the HfNBr/MoTe2 vdW heterojunction was studied in r2SCAN+rVV10 with HSE06 band edges, where its CBM of HfNBr relative to MoTe2 equals -0.363 eV.

the MoTe2/WSi2N4 vdW heterojunction was studied in r2SCAN+rVV10 with HSE06 band edges, where its CBM of MoTe2 relative to WSi2N4 equals -0.697 eV.

In2Se3-tet on SnSe was studied in r2SCAN+rVV10 with HSE06 band edges, where its CBM of In2Se3-tet relative to SnSe equals -0.808 eV.

SnSe2 on GeH was studied in r2SCAN+rVV10 with HSE06 band edges (remark: unreliable, as it has next to no gap), where its CBM of SnSe2 relative to GeH equals -1.564 eV.

Within r2SCAN+rVV10 with HSE06 band edges, the ZrSe2/PtSTe vdW heterojunction (remark: unreliable, as it has next to no gap) is found to have a CBM of ZrSe2 relative to PtSTe of -0.955 eV.

the phosphorene/HfS2 vdW heterojunction was studied in r2SCAN+rVV10 with HSE06 band edges, where its CBM of phosphorene relative to HfS2 equals 0.948 eV.

Within r2SCAN+rVV10 with HSE06 band edges, the WSeS/ZrS2 vdW heterojunction is found to have a CBM of WSeS relative to ZrS2 of 0.989 eV.

Within r2SCAN+rVV10 with HSE06 band edges, the CdPSe3/ZrNI vdW heterojunction is found to have a CBM of CdPSe3 relative to ZrNI of 0.344 eV.

the MgPSe3/BiOBr vdW heterojunction was studied in r2SCAN+rVV10 with HSE06 band edges, where its CBM of MgPSe3 relative to BiOBr equals 1.318 eV.

Within r2SCAN+rVV10 with HSE06 band edges, the GaSe/HfS2 vdW heterojunction is found to have a CBM of GaSe relative to HfS2 of 1.509 eV.

Mo0.5W0.5Se2 on PtS2 was studied in r2SCAN+rVV10 with HSE06 band edges, where its CBM of Mo0.5W0.5Se2 relative to PtS2 equals 0.520 eV.

the MgAl2Se4/WSi2N4 vdW heterojunction was studied in r2SCAN+rVV10 with HSE06 band edges, where its CBM of MgAl2Se4 relative to WSi2N4 equals -0.289 eV.

Within r2SCAN+rVV10 with HSE06 band edges, PtSTe on MoTeS is found to have a CBM of PtSTe relative to MoTeS of 0.805 eV.

the HfNBr/MoS2 vdW heterojunction was studied in r2SCAN+rVV10 with HSE06 band edges, where its CBM of HfNBr relative to MoS2 equals 0.149 eV.

Within r2SCAN+rVV10 with HSE06 band edges, the PtTeS/PtTe2 vdW heterojunction (remark: unreliable, as it has next to no gap) is found to have a CBM of PtTeS relative to PtTe2 of -0.740 eV.

the W0.25Mo0.75S2/MoSi2N4 vdW heterojunction was studied in r2SCAN+rVV10 with HSE06 band edges, where its CBM of W0.25Mo0.75S2 relative to MoSi2N4 equals -0.511 eV.

Within r2SCAN+rVV10 with HSE06 band edges, PtTe2 on ZnPS3 is found to have a CBM of PtTe2 relative to ZnPS3 of -0.532 eV.

MoS2 on phosphorene was studied in r2SCAN+rVV10 with HSE06 band edges, where its CBM of MoS2 relative to phosphorene equals -0.301 eV.

Within r2SCAN+rVV10 with HSE06 band edges, the W0.25Mo0.75Te2/GaS vdW heterojunction is found to have a CBM of W0.25Mo0.75Te2 relative to GaS of -0.125 eV.

Within r2SCAN+rVV10 with HSE06 band edges, Mo0.75W0.25S2 on HfS2 is found to have a CBM of Mo0.75W0.25S2 relative to HfS2 of 0.759 eV.

Within r2SCAN+rVV10 with HSE06 band edges, the MoSi2N4/PtTeS vdW heterojunction is found to have a CBM of MoSi2N4 relative to PtTeS of 1.652 eV.

the WSeS/W0.25Mo0.75Te2 vdW heterojunction was studied in r2SCAN+rVV10 with HSE06 band edges, where its CBM of WSeS relative to W0.25Mo0.75Te2 equals -0.271 eV.

Within r2SCAN+rVV10 with HSE06 band edges, the SnS/In2Se3-down vdW heterojunction is found to have a CBM of SnS relative to In2Se3-down of 1.005 eV.

the MoSi2N4/MoTe2 vdW heterojunction was studied in r2SCAN+rVV10 with HSE06 band edges, where its CBM of MoSi2N4 relative to MoTe2 equals 0.075 eV.

the SiH/Cu2WS4 vdW heterojunction was studied in r2SCAN+rVV10 with HSE06 band edges, where its CBM of SiH relative to Cu2WS4 equals 1.245 eV.

the PdSe2/ZrS2 vdW heterojunction was studied in r2SCAN+rVV10 with HSE06 band edges, where its CBM of PdSe2 relative to ZrS2 equals 1.181 eV.

Within r2SCAN+rVV10 with HSE06 band edges, the ZrSeS/PtSe2 vdW heterojunction is found to have a CBM of ZrSeS relative to PtSe2 of -0.704 eV.

Within r2SCAN+rVV10 with HSE06 band edges, the ZrSeS/antimonene vdW heterojunction (remark: unreliable, as it has next to no gap) is found to have a CBM of ZrSeS relative to antimonene of -1.265 eV.

Within r2SCAN+rVV10 with HSE06 band edges, WSeTe on Mo0.75W0.25Te2 is found to have a CBM of WSeTe relative to Mo0.75W0.25Te2 of 0.463 eV.

Within r2SCAN+rVV10 with HSE06 band edges, Mo0.25W0.75Se2 on WS2 is found to have a CBM of Mo0.25W0.75Se2 relative to WS2 of 0.191 eV.

the W0.25Mo0.75Te2/PtTeS vdW heterojunction was studied in r2SCAN+rVV10 with HSE06 band edges (remark: unreliable, as it has next to no gap), where its CBM of W0.25Mo0.75Te2 relative to PtTeS equals 1.086 eV.

GaS on PtSe2 was studied in r2SCAN+rVV10 with HSE06 band edges, where its CBM of GaS relative to PtSe2 equals 0.567 eV.